First-principles data

Hf2W [Fmmm] by LDA => average DOS within approximately ±0.2 eV of the Fermi level 1.358 states/eV per atom, average electron speed at the Fermi level 3.585 10⁵ m/s
Al3Ta [I4/mmm], in the unit cell of HfAl3 by PBE => average DOS within approximately ±0.2 eV of the Fermi level 0.206 states/eV per atom, average electron speed at the Fermi level 3.480 10⁵ m/s, directionally averaged bare plasma frequency 2.071 eV, Drude ħω_p (c-axis component) 2.244 eV, (ρλ)_avg over directions 44.89 10⁻¹⁶ Ω m², (ρλ)_ab 50.88 10⁻¹⁶ Ω m²
Ru2SrCaO6 [Amm2] by SCAN => average DOS within approximately ±0.2 eV of the Fermi level 0.310 states/eV per atom, spin polarisation of the electronic states near the Fermi level -71.96 %, largest single-site spin moment (m_max) 1.431 Bohr magnetons
famatinite-type Cu3AsSe4, [100] axis strained by +3%, remaining dimensions unchanged by PW91 => average DOS within approximately ±0.2 eV of the Fermi level 0.382 states/eV per atom